baddeleyite-type hafnium dioxide, Nb_Hf, charge -1, spin 1, about C1 symmetry, nucleus: Nb with 7 O at 2.11 to 2.28 Å, part of the defect and with the most spin by PBEsol on HSE06 geometries (remark: transition-metal guests' couplings missed their lab check; much of the isotropic part may be the PAW potential's error; the PAW potential put a test molecule's isotropic part far off; the orbital term is left out, and may be large) => A_iso(⁹³Nb) -136 MHz
silicon (Si), Nb_i, charge +1, spin 1, about C3v symmetry, nucleus: Nb with 10 Si at 2.44 to 2.81 Å, part of the defect and with the most spin by r2SCAN on HSE06 geometries (remark: transition-metal guests' couplings missed their lab check; sensitive to the k-mesh; much of the isotropic part may be the PAW potential's error; the PAW potential put a test molecule's isotropic part far off; the orbital term is left out, and may be large; in a test radical the isotropic part was over 25% off the all-electron value) => A_iso(⁹³Nb) -63.3 MHz